Computed values

* NdAlGe2O7 (space group P21/c): r²SCAN average self-force constant of Nd 232 N/m, average self-force constant of Al 352 N/m, average self-force constant of Ge 588 N/m, average self-force constant of O 279 N/m
* C15 CaPt2 (space group Fd-3m): r²SCAN Tc assuming an effective Coulomb repulsion μ* of 0.10 1.4 K, Tc assuming an effective Coulomb repulsion μ* of 0.16 0.41 K
* ordered GeTe0.75Se0.25 (space group R3m): r2SCAN+rVV10 upper limit on the depth of the polar energy well 33.8 meV/atom, total-energy difference E(nonpolar reference) − E(polar) 33.8 meV/atom
* BaPdSn3 (space group I4mm): r²SCAN (remark: without LO-TO splitting) maximum zone-center phonon frequency (no LO-TO splitting) 165 cm^-1
* EuHfS3 (space group Pnma), at T = 300 K: r²SCAN median mean free path of heat-carrying phonons 24 nm, median group speed of heat-conducting phonon modes 2.1 km/s, median relaxation time of heat-carrying phonons 13 ps
* La3NbO7 (space group Cmcm), electrons: r2SCAN + SOC highest power factor normalised by the relaxation time at 300 K 14 ×10¹⁰ W/(m K² s), highest power factor normalised by the relaxation time at 600 K 23 ×10¹⁰ W/(m K² s), highest power factor normalised by the relaxation time at 900 K 31 ×10¹⁰ W/(m K² s)
* La3Sc5O12 (space group Ia-3d): r²SCAN ion-clamped dielectric constant 4.10, ε_ion 13.2, index of refraction 2.03, Δn 0.000, sub-gap reflectivity R 0.115, electronic contribution to the polarizability 34.6 Å³ per formula unit
* BaAg2VS4 (space group I222): r²SCAN average self-force constant of Ag 54 N/m, average self-force constant of Ba 52 N/m, average self-force constant of V 263 N/m, average self-force constant of S 104 N/m
* ordered Mg0.125Cd0.875Te (space group F-43m): r2SCAN+rVV10 orientation-averaged linear expansion coefficient α(300 K) 4.7 ×10⁻⁶ K⁻¹, mean CLTE, 300 K to 1000 K 5.0 ×10⁻⁶ K⁻¹, fully quasi-harmonic thermal expansion coefficient at 300 K 4.9 ×10⁻⁶ K⁻¹, mode-averaged Grüneisen parameter ⟨γ⟩ at T = 300 K 0.51, thermal pressure coefficient γV at 300 K 0.59 MPa/K, zero-point volume expansion 0.28 % of volume
* Al4SnS7 (space group Pc): r²SCAN per-axis rms displacement of Al atoms from equilibrium at 298 K 0.104 Å, per-axis rms displacement of Sn atoms from equilibrium at 298 K 0.140 Å, per-axis rms displacement of S atoms from equilibrium at 298 K 0.115 Å
* β-zinc orthoarsenite: r²SCAN per-axis rms displacement of Zn atoms from equilibrium at 0 K 0.046 Å, per-axis rms displacement of As atoms from equilibrium at 0 K 0.041 Å, per-axis rms displacement of O atoms from equilibrium at 0 K 0.063 Å
* LiNO3 (lithium nitrate) (space group R-3c), hole-type charge carriers: r2SCAN + SOC thermopower at 300 K for a doping level of 1e+18 cm⁻³ 853 uV/K, thermopower at 300 K for a doping level of 1e+19 cm⁻³ 655 uV/K, thermopower at 300 K for a doping level of 1e+20 cm⁻³ 457 uV/K, thermopower at 300 K for a doping level of 1e+21 cm⁻³ 258 uV/K
* CuGaTeSe (space group Cc): HSE ion-clamped dielectric constant 8.77, index of refraction 2.96, Δn 0.046, sub-gap reflectivity R 0.245, electronic contribution to the polarizability 16.6 Å³ per formula unit
* TaSi2 (tantalum disilicide) (space group I4/mmm): PBEsol + SOC electron-phonon resistivity at 300 K 10.0 uOhm cm; vs experiment: TaSi2 (P6222): resistivity 38 μΩ cm (bulk material, depends strongly on preparation)
* Zn3SeS2 (space group Cc): r²SCAN max. longitudinal piezo coefficient e 0.09 C/m², max. longitudinal piezo coefficient d 1.0 pC/N, maximum piezoelectric strain constant in shear 1.8 pC/N, magnitude of the piezoelectric charge constant under hydrostatic pressure 0.0 pC/N, highest longitudinal piezoelectric coefficient g 12.8 mV m/N, largest squared thickness coupling factor 0.1 %
* tungstenite (tungsten disulfide) (space group P63/mmc), negative charge carriers (e⁻): r2SCAN + SOC (remark: The undoped crystal's own electrons and holes change the coefficient by 10 μV/K or more up to 10¹⁸ per cm³ at 900 K, and the second set's often at heavier doping and lower temperature too. Those values hang on the gap, and on giving electrons and holes the same relaxation time. r2SCAN usually makes a gap too narrow. HSE06 gives these bands a gap of 1.60 eV) thermopower at 300 K for a doping level of 1e+18 cm⁻³ -622 uV/K, thermopower at 300 K for a doping level of 1e+19 cm⁻³ -425 uV/K, thermopower at 300 K for a doping level of 1e+20 cm⁻³ -238 uV/K, thermopower at 300 K for a doping level of 1e+21 cm⁻³ -86 uV/K